Calculated properties

When vanadium difluoride [P42/mnm, #136] is calculated with DFT (LDA), the largest spin moment on one atom is 3.046 μB.
We ran DFT-PBEsol on a (11-20)-oriented Cd2AsCl surface [R3m, #160] (6.6 Å film) and found that its electron affinity is 4.06 eV.
We ran DFT (LDA) on a neutral v_S center (site 3 of 3) in CdZn3S3Se [Cm, #8] (under +1.6% of biaxial strain in the (001) plane (on the ordered crystal's own axes), 32-atom cell, from the pure elements) (remark: doubtful: it includes the strain energy of another functional's geometry) and found that its defect formation energy is 3.76 eV.
When Ga2B4N3P3 [Cm, #8] is calculated with PET-OMAD-S (machine-learned potential), the highest zone-centre vibration of the computed cell is 1373 cm⁻¹.
When a neutral S_Hf center (next to 3 Se and 3 Te) in Hf2SSe2Te [P3m1, #156] (24-atom cell, from the pure elements) is calculated with PBE+D3(BJ), the defect formation energy is 3.99 eV.
We ran PBE+D3(BJ) on Sn4Pt4S8Te7Se [P3m1, #156] and found that its energy of formation is -0.30 eV per atom.
We ran DFT-r2SCAN on Cd6Mg5HgS6Te6 [P31m, #157] and found that its mean electron mass is 0.20 electron masses.
When Na2LiSc3N3Cl3 [Cm] is calculated with revPBE (remark: doubtful), the mean electron mass is 1.03 electron masses.
We ran DFT-r2SCAN on the (110) surface of rutile GeO2 [P42/mnm] (6.3 Å film) and found that its electron affinity is 5.83 eV.
We ran PET-OMat-S (machine-learned potential) on Ba3SrPb4 [Cm] and found that its volume is 41.7 Å³ per atom.
We ran DFT-PBE on a (001)-oriented indium metal surface [I4/mmm, #139] (13.7 Å film) and found that its surface energy is 0.36 J/m². Experiment gives In (I4/mmm) a mean surface energy of 0.674 J/m² (high temperature, near melting point).
We ran PET-MAD-S 1.6 (machine-learned potential) on Li3Au2F5 [Immm, #71] (remark: doubtful: it relaxed to a cell whose proportions differ from the given one's by over 8%) and found that its highest zone-centre vibration of the computed cell is 506.6 cm⁻¹.
When a (100)-oriented In2AlAs3 surface [I-4m2, #119] (8.4 Å film) is calculated with DFT-r2SCAN, the surface energy is 0.65 J/m².
When a sheet of AuBr is calculated with DFT-HSE06, the computed widest gap near the Fermi level is 3.051 eV and the computed gap between filled and empty levels is 3.051 eV.
We ran rVV10 on a neutral F interstitial in W2Mo2Se7Te [Cm] (24-atom cell, from the pure elements) and found that its defect formation energy is -0.72 eV.
When the (010) surface of TiSnO4 [Cmmm] (6.7 Å film) is calculated with DFT-PBE, the ionization potential is 7.51 eV.
We ran DFT-PBE on the (001) surface of RuCu2 [I4/mmm] (11.6 Å film) and found that its surface energy is 1.61 J/m².
We ran optB88-vdW on a B_C center in Si7C [P-1, #2] (1 in 4) and found that its density of states within about 0.4 eV of the Fermi level is 0.106 states/eV per atom.
When I substituting for Te in a sheet of HfSeTe (8.33% I) is calculated with DFT-PBE (remark: doubtful), the work function is 4.52 eV.
When Ag2Nb2N3F3 [C2, #5] is calculated with DFT-PBEsol, the shear modulus (Hill average) is 20.50 GPa, the Young's modulus (Hill average) is 57.84 GPa, the highest zone-centre vibration of the computed cell is 965.0 cm⁻¹, the Poisson's ratio (Hill average) is 0.411, the longitudinal speed of sound in a polycrystal is 4.554 km/s and the transverse speed of sound in a polycrystal is 1.773 km/s.
We ran DFT-PBEsol on a (010)-oriented Ta2NbCN2 surface [Amm2, #38] (4.6 Å film) and found that its density of states within about 0.2 eV of the Fermi level is 1.112 states/eV per atom.
We ran PBE+D3(BJ) on a Hg_Ga center (next to 1 Ga and 3 Se) in InGa3Te2Se2 [P3m1, #156] (1 in 12) (remark: doubtful: the moment doesn't fit the electron count, so bands are partly filled on this k-mesh) and found that its net spin moment of the cell is 0.550 μB and its largest spin moment on one atom is 0.023 μB.
When a (010)-oriented Fe5Ni surface [Cmmm, #65] (5.9 Å film) is calculated with DFT-PBE (remark: doubtful: it includes the strain energy of another functional's geometry), the surface energy is 2.48 J/m².
When the (001) surface of Na4OBr2 [I4/mmm] (21.8 Å film) is calculated with HSE06@PBE, the ionization potential is 5.42 eV.
When a (100)-oriented ordered Mg0.6Zn0.4O surface [C2/m, #12] (12.8 Å film) is calculated with DFT (LDA), the electron affinity is 4.22 eV.
When the (100) surface of Pb4TeSSe2 [I4/mmm] (15.4 Å film) is calculated with r2SCAN+rVV10, the ionization potential is 4.34 eV.
We ran DFT-PBE on a neutral Ni_Hf center (site 1 of 2) in Hf4Ni4Si3Ge [P-43m, #215] (24-atom cell, from the pure elements) and found that its defect formation energy is 4.02 eV.
We ran PBE+D4 on a neutral H interstitial in Bi2Al4O9 [Pbam] (30-atom cell) and found that its computed widest gap near the Fermi level is 2.037 eV and its computed gap between filled and empty levels is 0.000 eV.
We ran rev-vdW-DF2 on a two-dimensional (2D) nanosheet of ordered GeS0.5Se0.5 [Pmc21, #26] (1 layer) and found that its electron affinity is 3.48 eV.
We ran DFT-r2SCAN on a (100)-oriented ThNi surface [Pnma, #62] (6.9 Å film) and found that its density of states within about 0.2 eV of the Fermi level is 0.901 states/eV per atom.
When a neutral Va_O center (site 4 of 5) in NbVO5 [Cc, #9] (28-atom cell) is calculated with DFT-PBE, the net spin moment of the cell is 1.999 μB.
When a (010)-oriented YScInN3 surface [Imm2, #44] (7.1 Å film) is calculated with DFT-PBE, the computed smallest direct gap is 1.407 eV.